Computed values

Task: estimate the BEEF-vdW result for MgPdAuZn5 in C2/m (remark: doubtful: it includes the strain energy of another functional's geometry).
Answer: mixing enthalpy with respect to Immm MgPd2Zn5 and Immm MgAu2Zn5 6.754 meV/atom

Task: estimate the DFT (PBEsol) result for a neutral vacancy on the Na sublattice (VNa) in Ba3IrNaO6 in No. 167 (vs. pure elements, 44 atoms/cell).
Answer: formation energy 2.39 eV

Task: estimate the mBEEF result for the (100) surface of GdCuGa3 in I4mm (8.2 Å film).
Answer: DOS near EF (about ±0.2 eV) 0.517 states/eV per atom, DOS spin polarization near EF -16.16 % and highest spin moment of any atom 6.953 μB

Q: What does DFT (r2SCAN) give for a neutral Te vacancy in BaGa2Se2Te2 in Cccm (42-atom cell, from the pure elements)?
A: The formation energy is 2.45 eV.

Q: What does HSE12s give for Pb replacing Mg (PbMg) (12-fold site) in dimagnesium silicide in No. 62 (substitution level 1/16)?
A: The DOS near EF (about ±0.4 eV) is 0.182 states/eV per atom.

Task: estimate the DFT (r2SCAN) result for the (110) face of CoFe6NiPt2 in No. 99 (3.8 Å thick film).
Answer: net spin moment 2.23 μ_B/atom

Q: What does BEEF-vdW give for the (110) face of Ge2La3Pt4 in No. 12 (8.0 Å thick film) (remark: doubtful: it includes the strain energy of another functional's geometry)?
A: The surface energy σ is 1.14 J/m^2.

Task: estimate the r²SCAN+D3(BJ) result for Nb2ReSe8W in No. 8 (remark: doubtful: the average over energy may be far from the value at the Fermi level itself, and can even change the other way).
Answer: DOS near EF (about ±0.4 eV) 0.331 states/eV per atom

Task: estimate the PBE0 result for Mo replacing Ag (MoAg) in silver(I) dicyanamide in No. 62 (substitution level 1/8).
Answer: theoretical maximum gap around the Fermi energy 2.541 eV, theoretical E_LUMO − E_HOMO 2.541 eV and total magnetization of the cell 5 μB

Q: What does hybrid DFT (HSE06) give for As replacing N (AsN) in C6Cd2N6Ru in No. 162 (As doping level: 16.7%)?
A: The theoretical maximum gap around the Fermi energy is 3.647 eV and the theoretical E_LUMO − E_HOMO is 3.647 eV.

Task: estimate the DFT (PBEsol) result for AsCdPPb in No. 9.
Answer: frequency of the lowest Γ-point optical mode (negative values denote imaginary frequencies) 40.28 cm-1

Task: estimate the hybrid DFT (HSE06) result for a neutral Y-on-Sc antisite (YSc) (site 2 of 2) in InN7Sc4Y2 in No. 12 (42-atom simulation cell).
Answer: theoretical maximum gap around the Fermi energy 1.508 eV and theoretical E_LUMO − E_HOMO 1.508 eV